Computed values

1. bare monoclinic HfO2(001), surface Hf atom (bonded to 4 O and 2 H, and to Si of the adsorbate; 0.8 Å below the adsorbate-free surface's top heavy atom) beside intact adsorbed trisilylamine, coverage 0.95 per nm²: r2SCAN ΔSCF on r2SCAN+rVV10 geometries (remark: its lab check passed, but had no case like this; the surface is metastable, as it has a lower form; at best metastable, as a reacted form is lower; a bond of the surface opens; less sure for a transition metal in a compound) Hf 4f7/2 core-level shift with respect to the substrate line -0.14 eV, Hf 4f7/2 BE shift from the substrate line (initial-state part only) -0.18 eV, final-state term of ΔE_B(Hf 4f7/2) relative to the substrate peak 0.04 eV